- Zn$_2$HgTe$_3$ in I2$_1$2$_1$2$_1$, no. 24: rVV10 (remark: doubtful: it includes the strain energy of another functional's geometry) ΔE$_f$ -0.18 eV atom⁻¹
- Mg$_6$CuAg in I4/mmm, no. 139: BLYP ΔE$_f$ -0.11 eV atom⁻¹
- ZrTe$_2$S in P2$_1$/m, no. 11: SCAN+rVV10 ΔE$_f$ -0.99 eV atom⁻¹
- RbScMgBr$_6$ in P312, no. 149: r2SCAN ΔE$_f$ -2.03 eV atom⁻¹
- Be4Te3O in P-43m: r2SCAN ΔE$_f$ -0.66 eV atom⁻¹
- Sr$_2$PtZn in R3m, no. 160: rSCAN ΔE$_f$ -0.65 eV atom⁻¹
- Ge$_3$SnS$_3$Se in R3m, no. 160: BEEF-vdW (remark: doubtful: it includes the strain energy of another functional's geometry) ΔE$_f$ -0.27 eV atom⁻¹
- La2PdIrMg4 in Amm2: r2SCAN ΔE$_f$ -0.52 eV atom⁻¹
- ScIn$_2$AlN$_4$ in Amm2, no. 38: LDA (remark: doubtful: it includes the strain energy of another functional's geometry) ΔE$_f$ -1.12 eV atom⁻¹
- Na$_4$Br$_3$Cl in Pm$\bar{3}$m, no. 221: SCAN (remark: doubtful: it includes the strain energy of another functional's geometry) ΔE$_f$ -1.94 eV atom⁻¹
- TaNbTiN3 in Amm2: PBEsol ΔE$_f$ -1.40 eV atom⁻¹
- CsKBi$_2$O$_4$ in C2, no. 5: WC (remark: doubtful: it includes the strain energy of another functional's geometry) ΔE$_f$ -1.32 eV atom⁻¹
- Nb$_3$Pd$_2$ in I4/mmm, no. 139: PBEsol ΔE$_f$ -0.28 eV atom⁻¹
- Ag3BiSe4 in P-43m: HSE06 ΔE$_f$ -0.11 eV atom⁻¹
- Ca$_3$Al$_2$GaSi$_2$TaO$_{14}$ in C2, no. 5: r2SCAN ΔE$_f$ -3.17 eV atom⁻¹
- TaNbVN$_3$ in P$\bar{6}$, no. 174: r2SCAN+SOC ΔE$_f$ -1.24 eV atom⁻¹
- NbCu$_2$ in Immm, no. 71: MS-PBEl ΔE$_f$ 0.10 eV atom⁻¹
- BaSrSb in P4/nmm: HSE06 (remark: doubtful: it includes the strain energy of another functional's geometry) ΔE$_f$ -0.88 eV atom⁻¹
- CaCu$_2$AlS$_4$ in I$\bar{4}$2m, no. 121: r2SCAN ΔE$_f$ -1.11 eV atom⁻¹
- GaTaO4 in Cmmm: LDA ΔE$_f$ -2.80 eV atom⁻¹
- α-PbO2-type germanium(IV) oxide: r2SCAN ΔE$_f$ -1.78 eV atom⁻¹; vs experiment: GeO2 (quartz type, P3121): formation enthalpy -131.7 kcal/mol
- Ru$_2$Al$_3$ in P$\bar{3}$m1, no. 164: PET-OMat-S (machine-learned potential) ΔE$_f$ -0.42 eV atom⁻¹
- MgCdGe$_2$As$_4$ in I$\bar{4}$, no. 82: PET-OMat-S (machine-learned potential) ΔE$_f$ -0.17 eV atom⁻¹
- Cs$_2$Ag$_2$SiC$_3$ in Pmm2, no. 25: PBEsol ΔE$_f$ 0.59 eV atom⁻¹
- A15 Mo$_3$Pt in Pm$\bar{3}$n, no. 223: LDA ΔE$_f$ -0.13 eV atom⁻¹
- Ca2MgAl2Se6 in P1: optPBE-vdW ΔE$_f$ -1.29 eV atom⁻¹
- Cs2LaAgI6 in P-3m1: PET-MAD-S 1.6 (machine-learned potential) ΔE$_f$ -1.66 eV atom⁻¹
- Ta$_8$AlGaGe$_2$ in P422, no. 89: rSCAN (remark: doubtful: it includes the strain energy of another functional's geometry) ΔE$_f$ -0.31 eV atom⁻¹
- Mo4Pt3Ag in Cmm2: r2SCAN+rVV10 (remark: doubtful: it includes the strain energy of another functional's geometry) ΔE$_f$ -0.11 eV atom⁻¹
- yavapaiite-type SrGeP$_2$O$_8$ in C2/m, no. 12: PBEsol ΔE$_f$ -2.45 eV atom⁻¹
- SrLaRu$_2$Sn$_2$ in P4mm, no. 99: optB88-vdW (remark: doubtful: it includes the strain energy of another functional's geometry) ΔE$_f$ -0.44 eV atom⁻¹
- Rh$_3$IrAl$_4$ in P4/mmm, no. 123: HSE06 ΔE$_f$ -1.32 eV atom⁻¹